With rev-vdW-DF2, we obtain for Cl transfer from adsorbed Al(N(CH3)2)2Cl to the Al-terminated Al3Ta(110) surface to leave adsorbed Al(N(CH3)2)2 a Al-Cl distance in the transition state (breaking bond) of 3.55 Å, a magnitude of the transition state's imaginary frequency (rigid slab) of 27 cm-1 and a zero-point correction to the forward barrier of -0.04 eV.
With r2SCAN+rVV10, we obtain for orthorhombic antipolar ZrO2 (space group No. 61, Pbca) containing titanium on 6.25% of its cation sites (film constrained in plane to the (111) net of the polar phase, biaxially strained by +2%, own lowest-energy orientation, alloy modeled by one Zr30Ti2O64 SQS) a mean Bader charge of Ti of 2.35 e, a mean Bader charge of Zr of 2.69 e and a mean Bader charge of O of -1.33 e.
Calculations on a shorted capacitor of polar (Pca21) Hf0.5Zr0.5O2 (001) between Ta-ended TaN(111) electrodes (8 cation planes thick, ordered alloy, rock-salt TaN strained to fit the film, abrupt single-domain model, polarization counted from cubic fluorite, polarized from bottom to top, with one O moved from the film's outermost layer into the electrode at the top interface, one per 79 Å², neutral cell) with r2SCAN+rVV10 (remark: not checked against measurements; an electrode reconstructed; the vacancy moved or changed its form; the defect is spread over several sites) yield a distance from the emptied site to the nearest Zr (after relaxation) of 2.44 Å, a distance from the emptied site to the nearest Ta (after relaxation) of 2.30 Å, a distance from the emptied site to the nearest O (after relaxation) of 2.41 Å, a distance from the emptied site to the nearest N (after relaxation) of 1.08 Å, a distance from the emptied site to the nearest Hf (after relaxation) of 1.82 Å and a distance from the moved O to the nearest Ta (after relaxation) of 2.18 Å.
Calculations on bis(ethylcyclopentadienyl)ruthenium adsorbed on a full inhibitor layer of butylphosphonic acid (bound by BuPO3H2 + OH* → PC4H10O3* + H2O; 0.7 per nm²) on methylated a-SiO2 (SiOCH model) with 2.8 Si-CH3 and 1.4 OH per nm² (in-plane cell area 1.45 nm²) with r2SCAN+rVV10 (remark: not checked against measurements; one patch of a glass that a learned potential made; the slab may have a lower form) yield a molecular adsorption energy (negative if bound) of -0.90 eV.
With HSE06 on r2SCAN+rVV10 geometries, we obtain for a substrate-free Hf0.5Zr0.5O2 film 6 cation layers thick, cut parallel to the (010) plane of the monoclinic P21/c crystal (ordering: alternating Hf/Zr planes, surface substitution: O → 2 F, substitutions per face per cell: 2, cell area: 27 Å²) (remark: not checked against measurements) a surface energy (mean of both faces, relative to the crystal and free HF and H2O at 0 K) of -1.08 J/m2, an energy relative to the bulk monoclinic (P21/c) phase and free HF and H2O at 0 K of -298.5 meV per cation, an energy change from the bare film (per O replaced by 2 F, taking up HF and giving off H2O, negative if favorable) of -2.019 eV, a magnitude of the difference between its faces' vacuum levels of 0.02 eV and a change in ionisation energy from the bare film (from the bulk band edge, mean of both faces) of 0.99 eV.
Calculations on gaseous RuOCl2⁺ (doublet, cation of: dichlorooxoruthenium) with ωB97M-V//ωB97X-D3(BJ) yield an electronic energy of the quartet relative to the doublet of 0.28 eV.
With rev-vdW-DF2, we obtain for CHNH adsorbed on the W (110) facet a shortest bond from adsorbate C to surface W of 2.15 Å, a shortest bond from adsorbate N to surface W of 2.16 Å, a C-H bond length within the adsorbate of 1.10 Å, a C-N bond length within the adsorbate of 1.43 Å and a N-H bond length within the adsorbate of 1.03 Å.
With r2SCAN+rVV10//rev-vdW-DF2, we obtain for adsorbed AlBrCl3 on the Al-terminated γ-TiAl(110) surface (remark: the same calculation in rev-vdW-DF2 missed its lab check; the slab's lower magnetic state isn't used) a formation energy (against Al(s), HBr(g), HCl(g) and H2(g)) of -6.37 eV.
Calculations on a two-atom system of uncharged Kr and Mo in free space (head-on impact, CM-frame energies, lowest electronic state obtained) with scalar-relativistic PBE0 (remark: not checked against measurements) yield a distance of closest approach (at 1000 eV) of 0.640 Å and a distance of closest approach (at 3000 eV) of 0.4602 Å.
With r2SCAN+rVV10, we obtain for the reaction [C4H7O]* + Hf(NMe2)4 → NMe2* + [C4H7O]Hf(NMe2)3* (Hf(NMe2)4 = tetrakis(dimethylamido)hafnium) at a full inhibitor layer of butanal (bound by butanal → C4H7O* + ½ H2; 5.6 per nm²), less one molecule per cell, on clean (100)-oriented TiN surface (in-plane cell area 1.78 nm²) (remark: an unconfirmed saddle) a Bader charge of the reacting Ti atom at the transition state of 1.90 e, a Bader charge of the reacting O atom at the transition state of -1.24 e, a Bader charge of the reacting Hf atom at the transition state of 2.41 e and a Bader charge of the reacting N atom at the transition state of -1.23 e.
With HSE06+rVV10 on r2SCAN+rVV10 geometries, we obtain for one Sn atom on free-standing monolayer h-BN with a six-atom hole (one ring) whose 6 rim atoms each carry one H (where it lands, in a periodic sheet of 72 atoms) a highest filled level relative to the vacuum (on the atom's side) of -4.25 eV and a lowest empty level relative to the vacuum (on the atom's side) of -2.23 eV.
Calculations on *Mo(NH2)(CO)2 → *Mo(NH2)(CO) + *CO on β-Mo2N(001) (Mo/N-terminated) with harmonic transition-state theory on r2SCAN+rVV10//rev-vdW-DF2 (remark: the same calculation in rev-vdW-DF2 missed its lab check on barriers; the surface itself rearranges) yield a log10 of the forward rate constant in s⁻¹ (200 °C) of 1.6, a log10 of the forward rate constant in s⁻¹ (300 °C) of 3.5 and a log10 of the forward rate constant in s⁻¹ (400 °C) of 4.8.
With r2SCAN on r2SCAN+rVV10 geometries, we obtain for a Cl atom (bonded to Nb; Cl-Nb 2.27 Å; one of 3 alike) of gaseous niobium pentachloride (NbCl5) (isolated molecule) a Bader charge of Cl (ground state) of -0.46 e and a Bader charge of Cl (with the core hole, counting its charge) of 0.13 e.
With rev-vdW-DF2, we obtain for interstitial H in the Rh(110) subsurface (1.6 × 10¹⁴ H atoms/cm², most stable position down to a depth of 2.15 Å) a height of H above the clean surface's top atoms of -0.98 Å, a distance from H to the nearest Rh of 1.78 Å and a Bader charge of H of -0.06 e.
Calculations on single In atom on suspended single-layer GaS with one V_S in the top face with r2SCAN+rVV10 (remark: not checked against measurements) yield a barrier to pass through the sheet from where it lands (from above) of 2.84 eV and a barrier to pass through the sheet from where it lands (from below) of 2.64 eV.
Calculations on perovskite-phase SrTiO3 with Si occupying 1 of the Ti sites in 4 formula units (space group P4/m, zero stress, pseudocubic axes with a ≤ b ≤ c) with GGA-PBEsol (remark: the same calculation in r2SCAN+rVV10 missed its lab check; omits the quantum motion that keeps real SrTiO3 non-polar) yield a soft-mode frequency along a of 99 cm-1, a soft-mode frequency along b of 99 cm-1, a soft-mode frequency along c of 152 cm-1, a soft-mode share of the ionic permittivity along a of 0.47, a soft-mode share of the ionic permittivity along b of 0.47 and a soft-mode share of the ionic permittivity along c of 0.77.
With r2SCAN+rVV10, we obtain for atomic F adsorbed on bare cubic TaN(100), distorted (coverage of 0.65 nm⁻²) (remark: this method missed its lab check; distant slab atoms move, so it may depend on the cell's size; the thin slab distorts; the surface is metastable, as it has a lower form) an adsorption energy (negative if bound) of -5.93 eV and an adsorption energy (against half a free F2 molecule) of -5.07 eV.
With optB88-vdW//rev-vdW-DF2, we obtain for the reaction Cu(dmap)2* → Cu(CH3N(CH3)CH2CH(CH2)O)(dmap)* + H* on Al-terminated θ-CuAl2(001) precovered with 15.9 Al per nm² (1.83 nm² cell, dmap: 1-dimethylamino-2-propoxide) (remark: the same calculation in rev-vdW-DF2 missed its lab check on clean surfaces' barriers; an adsorbed state may be short-lived; the surface itself rearranges; only an estimate, as no saddle converged) an activation barrier from the adsorbed reactant of 2.25 eV.
With ωB97M-V/SMD//B3LYP-D4, we obtain for the aqueous cleavage of the Si-Si bond of Si(OH)2-Si on an edge of a ten-atom cage cut from silicon and capped with H, as on a (100) face (a cluster model of silicon) by HF2⁻ (3 further explicit waters, etchant at 1 mol/L, associative path) (remark: this method missed its lab check) an electronic energy of the product complex relative to the separated reactants of -150.6 kJ/mol.
Calculations on a two-atom system of uncharged Cr and Pb in free space (classical trajectories on the repulsive branch of the lowest potential curve found, at the stated c.m. energy) with scalar-relativistic Hartree-Fock (remark: not checked against measurements) yield a momentum-transfer cross section (at 100 eV) of 5.05 Å², a momentum-transfer cross section (at 300 eV) of 3.08 Å², a momentum-transfer cross section (at 1000 eV) of 1.65 Å² and a momentum-transfer cross section (at 3000 eV) of 0.896 Å².
Calculations on an isolated pair of neutral K and Sr atoms (lowest electronic state found, relative to the separate atoms) with scalar-relativistic PBE0 (remark: not checked against measurements) yield an interaction energy (0.6 Å apart) of 769.1 eV, an interaction energy (0.7 Å apart) of 486.0 eV, an interaction energy (0.8 Å apart) of 319.6 eV, an interaction energy (0.9 Å apart) of 212.7 eV, an interaction energy (1 Å apart) of 142.9 eV and an interaction energy (1.1 Å apart) of 99.30 eV.
With transition-state theory on rev-vdW-DF2//r2SCAN+rVV10, we obtain for the reaction O-[C3H9Si]* + MoO2Cl2 → O-MoO2Cl* + [C3H9Si]Cl at a full inhibitor layer of (dimethylamino)trimethylsilane (bound by SiMe3(NMe2) + H* → SiC3H9* + C2H7N; 3.4 per nm²) on a-InGaZnO4 with a surface OH coverage of 6.9 per nm² (surface cell area 1.16 nm², p = 10 Pa) (remark: not checked against measurements; one patch of a glass that a learned potential made; the slab has a lower form; with estimated vibrations) a Arrhenius activation energy of the reaction from the adsorbed state (400 °C) of 2.07 eV, a log10 of the rate constant of the reaction from the adsorbed state in s⁻¹ (400 °C) of -5.2, a log10 of the reverse rate constant in s⁻¹ (400 °C) of 10.3 and a log10 of the reaction probability per collision (400 °C) of -20.7.
With harmonic transition-state theory on r2SCAN+rVV10//rev-vdW-DF2, we obtain for CH3NCH(ads) → CH3NC(ads) + H(ads) on Al-terminated RuAl(100) (remark: the same calculation in rev-vdW-DF2 missed its lab check on barriers) a log10 of the forward rate constant in s⁻¹ (200 °C) of 3.1, a log10 of the forward rate constant in s⁻¹ (300 °C) of 4.8, a log10 of the forward rate constant in s⁻¹ (400 °C) of 6.0 and a log10 of the backward rate constant in s⁻¹ (300 °C, per site at unit coverages) of 12.4.
Calculations on a two-atom system of uncharged Na and Au in free space (lowest-lying state found, measured from the free-atom dissociation limit) with scalar-relativistic r2SCAN (remark: not checked against measurements) yield an interaction energy (0.6 Å apart) of 723.0 eV, an interaction energy (0.7 Å apart) of 425.8 eV, an interaction energy (0.8 Å apart) of 261.0 eV, an interaction energy (0.9 Å apart) of 164.5 eV, an interaction energy (1 Å apart) of 105.6 eV and an interaction energy (1.1 Å apart) of 68.26 eV.
With r2SCAN on r2SCAN+rVV10 geometries, we obtain for a Ti atom (in Cl2Ti; bonded to 2 Cl, and to 2 O and Mo of the surface) of reacted TiCl4 (split into Cl2Ti (on Mo and O) and 2 × Cl (on Mo)) on Mo(110), with half a layer of O in threefold hollows (2×1) (coverage 0.89 per nm²) (remark: other products may be lower) a Bader charge of Ti (ground state) of 1.93 e, a Bader charge of Ti (with the core hole, counting its charge) of 1.57 e and an adsorbate's gain of Bader electrons with the core hole (which overstates the charge transfer) of 1.25.
Calculations on the gas-phase silylation Ir(acac)(cod) + SiH4 → Ir(SiH3)(cod) + Hacac (Hacac: acetylacetone (enol), acac: acetylacetonate, cod: 1,5-cyclooctadiene) with PW6B95-D3(BJ)//ωB97X-D3(BJ) (remark: not checked against measurements) yield a transition-state enthalpy at 298 K (relative to the separated reactants, singlet path, step 2 of 2) of 74.7 kJ/mol.
With DD-PBE0 on HSE06 geometries, we obtain for an O-site vacancy (V_O) in hexagonal lanthana (charge -1, spin 1/2, on the O site with 6 La at a mean 2.73 Å, about C3v symmetry, nucleus: La with 7 O at 2.31 to 2.76 Å, 3.86 Å from the atom with the most spin, mean of 3 alike) (remark: hardly checked against measurements for such a metal; this charge is never the stable one; the defect's images may have set the spin's place; the orbital term is left out, and may be large; the isotropic part lacks core polarization) an isotropic ¹³⁹La hyperfine coupling a of 15.0 MHz and an axial ¹³⁹La hyperfine coupling b (A∥ = a + 2b) of -0.30 MHz.
Calculations on a substrate-free layer, 3.04 nm thick, parallel to the (110) plane of nickel monoaluminide [Pm-3m] (slab of 15 atomic layers, ordered H adlayer (8.6 atoms/nm²) on the top surface, 300 K, transport along [001]) with RPBE on rescaled r2SCAN geometries (remark: not checked against measurements) yield a ballistic conductance per width (Fermi level shifted by -0.2 eV) of 33.6 G₀/nm, a ballistic conductance per width (Fermi level shifted by -0.1 eV) of 33.1 G₀/nm, a ballistic conductance per width (Fermi level shifted by +0.1 eV) of 31.2 G₀/nm and a ballistic conductance per width (Fermi level shifted by +0.2 eV) of 29.0 G₀/nm.
Calculations on a Li interstitial defect (Li_i) in zinc-blende Ge0.5Si0.5 (ordered host, 1×10²⁰ defects per cm³ in charge state +1, excluding free-carrier scattering) with PBEsol (partly with r2SCAN force constants) + T-matrix and Boltzmann transport (remark: the same calculation in r2SCAN missed its lab check on dopants that give free carriers; the real, disordered material conducts heat much less well) yield a lattice thermal conductivity at 200 K of 139 W/(m K), a lattice thermal conductivity at 400 K of 67.8 W/(m K) and a lattice thermal conductivity at 600 K of 43.9 W/(m K).
Calculations on the gas-phase ion-pair formation e⁻ + APTES → Si(OEt)3⁻ + NH2CH2CH2CH2⁺ (rearranged) + e⁻ (parent molecule: (3-aminopropyl)triethoxysilane) with B2GP-PLYP-D3(BJ)//ωB97X-D3(BJ) (remark: not checked against measurements) yield a thermochemical threshold energy at 0 K of 8.41 eV.
Calculations on rutile TiO2 with 1 Ti replaced by Al and 1 O by F in a supercell of 16 formula units (most stable configuration found, cell and ions fully relaxed, Cm symmetry, ideal rutile axes (a ≤ b)) with PBEsol on r2SCAN+rVV10 geometries (remark: not checked against measurements) yield a mean Born effective charge of O along a of -2.96 e, a mean Born effective charge of O along b of -2.96 e, a mean Born effective charge of O along c of -3.64 e, a mean Born effective charge of F along a of -1.66 e, a mean Born effective charge of F along b of -1.66 e and a mean Born effective charge of F along c of -1.67 e.
With r2SCAN+rVV10, we obtain for a short-circuited Ru(0001)/Hf0.5Zr0.5O2(111)/Ru(0001) capacitor with a polar Pca2_1 film (6 cation planes thick, ordered alloy, hcp Ru strained to fit the film, abrupt single-domain model, polarization counted from cubic fluorite, with 1/2 O removed for each outermost cation at its top interface, polarized away from the top interface, at the interface that the polarization points away from) (remark: not checked against measurements) a distance from the film's outermost cations to the electrode's first plane of 2.58 Å, a buckling of the electrode's first plane of 0.17 Å, a Bader charge of the nearer half of the electrode of -2.28 e/nm², a mean Bader charge of the film's outermost O of -1.27 e and a greatest height of the film's O beyond its outermost cations of 0.54 Å.